Relaxed structures from a DFT study of Sn on Ga's site at the Ga core of the 90° Shockley partial in GaAs (F-43m)

They can include metastable forms and reference structures, such as a clean host or a free molecule. Learned potentials proposed many of the starting structures, and made any amorphous part.

The defect in the dipole's cell (As288Ga287Sn, charge -1), relaxed in r2SCAN:
576
Lattice="19.6274 -19.6999 0.0151 21.968 19.6999 -0.0305 0 0 16.0337" pbc="T T T"
As 20.435 -16.824 0.037
Ga 22.715 -15.988 0.034
As 15.676 -13.533 0.024
As 22.622 -13.533 0.016
Ga 17.994 -12.711 0.022
Ga 24.9 -12.667 0.009
As 10.977 -10.255 0.027
As 17.965 -10.249 0.014
Ga 13.31 -9.422 0.005
Ga 20.283 -9.432 0.009
As 20.318 -6.974 0.006
Ga 29.509 -6.191 -0.002
Ga 8.595 -6.133 0.026
Ga 15.698 -6.141 0.004
As 36.227 -3.783 -0.011
As 8.508 -3.673 0.033
As 15.828 -3.684 -0.002
Ga 3.81 -2.875 0.035
Ga 18.187 -2.866 -0.001
As 18.532 -0.422 0.002
As 38.246 -0.434 -0.007
As 35.449 2.82 0.02
As 7.634 2.89 -0.005
As 21.143 2.875 -0.009
As 14.367 3.005 -0.005
Ga 30.604 3.601 0.043
Ga 37.755 3.705 0.01
Ga 16.651 3.761 -0.003
As 30.604 6.094 0.013
As 16.713 6.195 -0.002
As 23.584 6.162 -0.008
Ga 19.008 7.001 -0.006
Ga 25.917 6.968 -0.005
Ga 32.939 6.951 0.002
As 19.021 9.447 -0.001
As 25.947 9.432 -0.002
Ga 14.433 10.218 0.009
Ga 21.322 10.264 -0.004
Ga 28.273 10.251 0.007
As 14.404 12.651 0.04
As 21.281 12.716 0.001
As 28.244 12.718 -0.002
Ga 16.688 13.48 -0.011
Ga 23.583 13.536 -0.001
As 23.477 15.991 0.002
Ga 18.851 16.801 -0.004
As 3.48 -0.418 0.111
Ga 1.149 0.421 0.076
Ga 7.913 0.419 0.088
Ga 31.883 -3.011 0.152
Ga 13.896 0.624 0.275
As 32.446 -0.623 0.623
Ga 11.662 0.616 1.33
As 34.693 -0.606 1.781
As 12.243 -3.573 1.863
As 28.758 -0.469 1.892
Ga 24.324 0.422 1.923
As 10.977 2.934 1.909
Ga 8.702 7.02 1.949
As 16.978 -16.82 2.038
Ga 19.277 -15.987 2.038
As 19.164 -13.533 2.024
As 26.046 -13.501 1.992
Ga 14.464 -12.751 2.027
Ga 21.467 -12.713 2.018
As 14.461 -10.265 2.017
As 21.434 -10.258 2.01
As 28.305 -10.253 1.984
Ga 30.615 -9.501 1.991
Ga 9.815 -9.398 2.034
Ga 16.793 -9.435 2.02
Ga 23.735 -9.429 2.006
As 30.602 -7.079 1.99
As 16.834 -6.965 2.022
As 23.764 -6.979 1.999
As 9.828 -6.904 2.025
Ga 19.17 -6.152 2.011
Ga 26.07 -6.169 1.989
Ga 12.176 -6.058 1.951
As 5.027 -3.676 2.042
As 19.299 -3.692 2.014
As 26.16 -3.715 1.978
Ga 35.102 -3.022 2.008
Ga 21.637 -2.857 1.992
Ga 28.468 -2.926 1.978
Ga 14.687 -2.807 1.982
As 21.965 -0.41 1.98
Ga 17.503 0.418 2.03
Ga 39.268 0.424 2.019
As 4.24 2.872 2.015
As 17.721 2.875 2.002
As 24.639 2.869 1.977
Ga 34.15 3.559 2.012
Ga 20.025 3.706 2
Ga 27.02 3.654 1.981
Ga 6.487 3.761 1.978
Ga 13.22 3.83 1.972
As 27.091 6.129 1.991
As 34.097 6.067 2.001
As 13.275 6.245 1.998
As 20.129 6.161 2
Ga 29.44 6.935 2.024
Ga 15.58 6.995 2.003
Ga 22.441 6.986 2
As 15.581 9.427 2.012
As 22.472 9.444 2.003
As 29.462 9.426 2.009
Ga 17.869 10.255 2.006
Ga 24.788 10.265 2.003
As 17.823 12.699 2.011
As 24.76 12.726 2.006
Ga 20.11 13.527 2.005
Ga 27.078 13.56 2.009
As 19.997 15.978 2.006
Ga 22.276 16.814 2.001
As 21.963 19.272 2.013
Ga 32.891 -6.302 2.086
Ga 7.345 -2.801 2.078
As 15.214 -0.397 2.063
Ga 4.665 0.427 2.092
As 31.702 2.761 2.097
As 32.854 -3.881 2.178
As 7.048 -0.342 2.223
Ga 31.029 0.367 2.328
As 11.764 -0.365 3.647
Ga 11.189 -2.754 3.92
Ga 27.661 0.377 3.895
Ga 9.86 3.81 3.935
As 9.849 6.237 3.941
As 20.433 -16.827 4.039
Ga 22.72 -15.995 4.034
As 15.667 -13.549 4.029
As 22.612 -13.545 4.021
Ga 17.986 -12.723 4.025
Ga 24.901 -12.719 4.01
As 10.98 -10.269 4.031
As 17.963 -10.262 4.019
As 24.859 -10.275 4.006
Ga 27.154 -9.475 3.993
Ga 13.3 -9.394 4.013
Ga 20.28 -9.442 4.013
As 20.318 -6.984 4.008
As 27.15 -7.045 3.993
As 13.321 -6.902 3.99
Ga 29.46 -6.329 3.993
Ga 22.631 -6.154 4
Ga 15.676 -6.11 4.024
Ga 8.671 -6.013 4.034
As 29.45 -3.919 3.968
As 22.749 -3.7 3.991
As 15.774 -3.642 4.033
As 8.702 -3.503 4.039
Ga 3.777 -2.881 4.031
Ga 25.065 -2.876 3.978
Ga 18.158 -2.847 4.016
As 3.439 -0.425 4.03
As 25.346 -0.426 3.96
As 38.064 -0.432 3.956
Ga 1.112 0.416 4.027
Ga 20.869 0.422 4.017
Ga 35.667 0.395 3.975
As 28.151 2.813 4.007
As 35.404 2.848 4.01
As 14.291 2.875 3.958
As 21.157 2.873 3.998
As 7.58 2.997 3.996
Ga 16.587 3.693 4
Ga 23.495 3.698 3.989
Ga 37.737 3.689 4
As 16.683 6.147 4.007
As 23.599 6.16 3.996
Ga 32.939 6.934 4.014
Ga 12.14 7.025 3.999
Ga 18.983 6.974 4.004
Ga 25.933 6.977 3.995
As 12.128 9.446 3.999
As 19.006 9.427 4.009
As 25.971 9.449 4.001
Ga 14.439 10.203 4.025
Ga 21.306 10.254 4.007
Ga 28.302 10.289 4.009
As 21.264 12.709 4.01
As 28.306 12.777 4.004
Ga 16.674 13.506 4.022
Ga 23.566 13.53 4.005
As 23.45 15.984 4.005
Ga 18.828 16.817 4.002
As 36.204 -3.747 4.054
As 18.518 -0.404 4.074
Ga 14.063 0.402 4.051
Ga 30.571 3.608 4.095
As 30.593 6.096 4.053
As 14.414 12.624 4.057
Ga 31.672 -3.048 4.168
Ga 8.088 0.611 4.297
As 31.146 -0.646 4.587
Ga 10.322 0.607 5.336
As 28.872 -0.639 5.75
As 10.95 2.929 5.911
As 16.943 -16.829 6.042
Ga 19.251 -16.003 6.036
As 19.149 -13.546 6.032
As 26.041 -13.504 6.026
Ga 14.498 -12.711 6.034
Ga 21.454 -12.725 6.024
As 21.42 -10.27 6.02
As 28.303 -10.263 5.995
As 14.479 -10.239 6.015
Ga 30.606 -9.48 6.017
Ga 9.818 -9.408 6.036
Ga 16.808 -9.428 6.022
Ga 23.721 -9.445 6.007
As 30.59 -7.061 6.02
As 16.848 -6.966 6.013
As 23.742 -6.997 6.006
As 9.828 -6.913 6.032
Ga 19.181 -6.153 6.013
Ga 26.048 -6.205 5.999
Ga 12.172 -6.058 6.014
As 26.107 -3.76 5.989
As 4.997 -3.708 6.021
As 19.311 -3.698 6.006
As 12.228 -3.567 6.011
Ga 28.409 -3.036 5.957
Ga 21.648 -2.865 6.002
Ga 35.03 -2.899 6.045
Ga 7.3 -2.822 6.013
As 21.982 -0.419 6.009
As 34.712 -0.447 6.022
Ga 24.305 0.428 5.988
Ga 39.201 0.408 5.992
As 4.231 2.876 6.023
As 17.698 2.869 6.009
As 24.625 2.875 5.999
Ga 13.24 3.725 5.97
Ga 20.019 3.691 6
Ga 26.989 3.683 5.991
Ga 6.491 3.759 6.016
As 27.082 6.148 6.006
As 34.148 6.143 6.02
As 13.261 6.171 5.987
As 20.124 6.151 6.005
Ga 8.705 7.005 5.96
Ga 15.559 6.973 6.012
Ga 22.439 6.974 6
Ga 29.427 6.959 6.04
As 15.571 9.412 6.03
As 22.468 9.432 6.006
As 29.457 9.44 6.02
Ga 17.861 10.248 6.013
Ga 24.785 10.249 6.004
As 17.818 12.695 6.024
As 24.749 12.709 6.004
Ga 20.101 13.538 6.011
Ga 27.063 13.535 6.001
As 19.988 15.993 6.012
Ga 22.269 16.824 6.005
As 21.947 19.282 5.991
Ga 32.886 -6.28 6.064
As 32.831 -3.864 6.119
Ga 14.639 -2.78 6.059
As 6.747 -0.41 6.077
Ga 4.469 0.415 6.058
Ga 17.327 0.425 6.072
As 31.885 2.838 6.099
Ga 34.224 3.673 6.052
As 14.932 -0.329 6.202
Ga 32.386 0.428 6.348
As 10.21 -0.386 7.647
Ga 10.815 -2.78 7.917
As 25.491 -0.428 7.932
Ga 27.895 0.391 7.87
Ga 9.878 3.784 7.924
As 20.418 -16.83 8.041
Ga 22.701 -15.996 8.027
As 15.67 -13.542 8.042
As 22.611 -13.543 8.028
Ga 17.986 -12.717 8.039
Ga 24.889 -12.684 8.013
As 10.979 -10.263 8.046
As 17.961 -10.254 8.031
As 24.859 -10.248 8.014
Ga 27.161 -9.457 7.998
Ga 13.309 -9.422 8.024
Ga 20.278 -9.436 8.025
As 20.315 -6.977 8.022
As 27.163 -7.024 8.006
As 13.351 -6.945 7.997
Ga 22.633 -6.154 8.015
Ga 29.461 -6.248 8.019
Ga 8.594 -6.133 8.034
Ga 15.699 -6.142 8.021
As 29.475 -3.825 7.994
As 8.507 -3.674 8.026
As 15.83 -3.685 8.012
As 22.754 -3.695 8.01
As 36.18 -3.733 8.045
Ga 3.8 -2.878 8.034
Ga 18.19 -2.867 8.015
Ga 25.077 -2.867 7.998
As 18.537 -0.423 8.013
As 38.155 -0.43 8.024
Ga 1.095 0.411 8.045
Ga 7.92 0.407 8.028
Ga 20.859 0.422 7.996
As 28.189 2.839 7.97
As 35.425 2.808 8.04
As 7.637 2.881 7.992
As 21.146 2.871 8.007
As 14.364 3.007 8.008
Ga 23.482 3.701 8.003
Ga 37.726 3.691 8.029
Ga 16.649 3.76 8.014
As 30.603 6.094 8.039
As 9.843 6.212 7.959
As 16.712 6.193 8.017
As 23.586 6.158 8.009
Ga 32.942 6.939 8.032
Ga 12.143 6.993 7.987
Ga 19.007 7.001 8.009
Ga 25.919 6.965 8.013
As 12.132 9.42 7.994
As 19.019 9.447 8.015
As 25.948 9.429 8.014
Ga 14.427 10.229 8.031
Ga 28.274 10.248 8.026
Ga 21.318 10.267 8.009
As 21.274 12.72 8.01
As 28.245 12.716 8.013
Ga 16.66 13.525 8.02
Ga 23.576 13.538 8.007
As 23.466 15.992 8.004
Ga 18.814 16.817 8.016
Ga 31.738 -3.004 8.119
As 3.435 -0.425 8.084
Ga 35.793 0.329 8.101
Ga 30.597 3.601 8.078
As 14.389 12.662 8.066
Ga 13.901 0.626 8.291
As 32.201 -0.687 8.435
Ga 11.655 0.624 9.323
As 12.241 -3.569 9.871
Ga 24.327 0.418 9.945
As 10.976 2.941 9.912
Ga 6.47 3.764 9.943
Ga 19.265 -15.993 10.047
As 19.162 -13.537 10.039
As 26.043 -13.499 10.003
Ga 14.463 -12.755 10.048
Ga 21.462 -12.716 10.03
As 14.462 -10.267 10.035
As 21.43 -10.262 10.027
As 28.305 -10.253 9.999
Ga 30.618 -9.492 10.009
Ga 16.794 -9.436 10.038
Ga 23.73 -9.435 10.022
As 30.606 -7.072 10.008
As 16.835 -6.966 10.039
As 23.756 -6.986 10.019
As 9.827 -6.903 10.037
Ga 19.171 -6.153 10.029
Ga 26.061 -6.179 10.009
Ga 12.175 -6.056 9.967
As 5.011 -3.688 10.048
As 19.301 -3.692 10.032
As 26.148 -3.727 10.006
Ga 21.639 -2.858 10.013
Ga 28.453 -2.937 9.999
Ga 14.689 -2.812 9.996
As 28.743 -0.484 9.954
As 21.965 -0.411 10
Ga 17.512 0.417 10.043
Ga 39.283 0.413 10.017
As 4.223 2.881 10.022
As 17.722 2.874 10.016
As 24.641 2.866 9.997
Ga 20.027 3.704 10.014
Ga 27.021 3.654 10.001
Ga 13.223 3.833 9.986
As 27.092 6.129 10.01
As 34.103 6.051 10.03
As 13.275 6.248 10.013
As 20.129 6.159 10.014
Ga 29.444 6.929 10.05
Ga 8.704 7.02 9.957
Ga 15.58 7.001 10.02
Ga 22.44 6.986 10.013
As 15.579 9.433 10.03
As 22.47 9.443 10.015
As 29.463 9.422 10.03
Ga 17.867 10.262 10.018
Ga 24.785 10.263 10.016
As 17.821 12.706 10.018
As 24.753 12.724 10.016
Ga 20.108 13.533 10.015
Ga 27.07 13.549 10.02
As 19.997 15.98 10.008
Ga 22.275 16.813 10.006
As 21.975 19.271 10.012
As 16.97 -16.827 10.052
Ga 9.816 -9.4 10.051
Ga 32.881 -6.227 10.098
As 32.85 -3.804 10.144
Ga 7.338 -2.856 10.071
Ga 35.086 -2.829 10.057
As 6.949 -0.397 10.11
As 15.224 -0.402 10.07
As 34.629 -0.443 10.087
Ga 4.578 0.436 10.075
As 31.724 2.729 10.108
Ga 34.175 3.532 10.058
Ga 31.053 0.324 10.283
As 11.794 -0.378 11.659
Ga 11.196 -2.767 11.938
Ga 27.641 0.386 11.918
Ga 35.948 0.38 11.918
Ga 9.884 3.836 11.93
Ga 22.712 -15.986 12.047
As 15.685 -13.537 12.047
As 22.612 -13.539 12.037
Ga 17.997 -12.713 12.042
Ga 24.901 -12.718 12.024
As 10.979 -10.269 12.049
As 17.969 -10.255 12.037
As 24.863 -10.274 12.022
Ga 27.159 -9.471 12.008
Ga 13.3 -9.395 12.029
Ga 20.285 -9.437 12.031
As 20.321 -6.982 12.028
As 27.156 -7.042 12.012
As 13.32 -6.902 12.005
Ga 29.466 -6.318 12.007
Ga 22.633 -6.153 12.021
Ga 15.677 -6.112 12.041
Ga 8.668 -6.02 12.048
As 29.467 -3.909 11.987
As 22.751 -3.7 12.016
As 36.233 -3.738 12.027
As 15.775 -3.644 12.048
Ga 3.778 -2.89 12.045
Ga 25.067 -2.879 12.007
Ga 18.159 -2.848 12.032
As 3.442 -0.43 12.047
As 25.336 -0.428 11.991
Ga 1.12 0.418 12.034
Ga 20.865 0.423 12.033
As 28.155 2.814 12.026
As 14.295 2.875 11.971
As 21.156 2.874 12.015
As 7.567 3.101 12.01
Ga 16.592 3.694 12.014
Ga 23.493 3.7 12.003
Ga 37.75 3.703 12.024
As 16.685 6.147 12.02
As 23.598 6.163 12.011
As 9.855 6.257 11.959
Ga 32.943 6.931 12.029
Ga 12.15 7.039 12.014
Ga 18.985 6.973 12.017
Ga 25.931 6.98 12.01
As 19.008 9.424 12.017
As 12.134 9.459 12.017
As 25.969 9.452 12.016
Ga 14.44 10.23 12.036
Ga 21.308 10.254 12.02
Ga 28.301 10.289 12.025
As 21.266 12.707 12.019
As 28.301 12.777 12.019
Ga 16.686 13.522 12.028
Ga 23.567 13.528 12.019
As 23.451 15.983 12.015
Ga 18.866 16.817 12.025
As 20.43 -16.826 12.052
As 8.696 -3.499 12.052
As 18.517 -0.404 12.091
As 38.274 -0.429 12.057
Ga 14.095 0.4 12.061
As 35.454 2.83 12.054
Ga 30.594 3.569 12.105
As 30.602 6.072 12.074
As 14.417 12.656 12.058
Ga 31.695 -3.034 12.165
Sn 8.151 0.567 12.266
As 31.221 -0.633 12.647
Ga 10.561 0.611 13.481
As 28.906 -0.608 13.75
As 34.885 -0.452 13.945
As 10.953 2.977 13.932
As 26.042 -13.488 14.048
Ga 14.505 -12.706 14.046
Ga 21.464 -12.715 14.046
As 21.43 -10.261 14.038
As 28.31 -10.251 14.013
As 14.481 -10.235 14.031
Ga 30.614 -9.466 14.036
Ga 9.815 -9.404 14.05
Ga 16.81 -9.425 14.038
Ga 23.731 -9.437 14.025
As 16.848 -6.964 14.031
As 23.756 -6.989 14.025
As 30.608 -7.04 14.034
Ga 19.181 -6.152 14.031
Ga 26.063 -6.192 14.017
Ga 12.172 -6.065 14.03
As 4.989 -3.714 14.043
As 19.308 -3.697 14.024
As 26.139 -3.748 14.013
As 12.233 -3.574 14.027
Ga 28.444 -3.001 13.969
Ga 7.303 -2.864 14.047
Ga 21.644 -2.864 14.021
Ga 35.1 -2.914 14.024
As 21.969 -0.417 14.028
Ga 24.286 0.435 14.003
Ga 39.361 0.429 14.039
As 4.222 2.888 14.042
As 17.7 2.87 14.026
As 24.623 2.88 14.015
Ga 13.265 3.736 13.989
Ga 20.019 3.694 14.016
Ga 26.988 3.69 14
As 34.154 6.149 14.038
As 13.265 6.179 14.004
As 20.124 6.153 14.021
As 27.08 6.154 14.021
Ga 8.71 7.015 13.984
Ga 15.565 6.978 14.025
Ga 22.438 6.976 14.016
Ga 29.429 6.955 14.048
As 15.575 9.417 14.037
As 22.467 9.433 14.022
As 29.456 9.439 14.035
Ga 17.87 10.239 14.023
Ga 24.783 10.249 14.021
As 17.835 12.682 14.021
As 24.746 12.709 14.022
Ga 20.118 13.527 14.03
Ga 27.06 13.53 14.019
As 20.018 15.978 14.029
Ga 22.296 16.819 14.032
As 22.057 19.283 14.049
As 16.973 -16.823 14.066
Ga 19.27 -15.991 14.062
As 19.163 -13.535 14.051
As 9.825 -6.908 14.051
Ga 32.906 -6.262 14.079
As 32.878 -3.834 14.125
Ga 14.646 -2.78 14.076
Ga 4.439 0.431 14.084
Ga 17.332 0.426 14.09
As 31.929 2.804 14.128
Ga 34.258 3.682 14.051
Ga 6.476 3.778 14.073
As 6.709 -0.449 14.193
As 14.937 -0.33 14.221
Ga 32.623 0.414 14.353
As 10.199 -0.405 15.701
Ga 10.825 -2.807 15.938
As 25.481 -0.421 15.938
Ga 27.88 0.405 15.857
Ga 35.935 0.374 15.95
As 24.877 -10.228 16.033
Ga 27.182 -9.428 16.017
As 27.202 -6.984 16.022
As 13.351 -6.946 16.015
Ga 22.636 -6.151 16.03
As 22.758 -3.693 16.025
As 29.565 -3.739 16.014
Ga 25.08 -2.861 16.007
Ga 20.852 0.426 16.015
As 28.19 2.847 15.978
Ga 23.479 3.706 16.018
Ga 9.876 3.789 15.971
As 9.845 6.217 15.981
Ga 12.146 6.993 16.007
As 12.135 9.419 16.01
